Calculations on SbAl in No. 59 with WC yield a mean density of states in a window of roughly ±0.2 eV centred on EF of 0.436 states/eV per atom and an average Fermi velocity of 8.811 10⁵ m/s. Calculations on CuAu-ordered GaAlN2 in P-4m2 with TPSS yield a hole effective mass mh* harmonically averaged over directions of 0.492 m₀.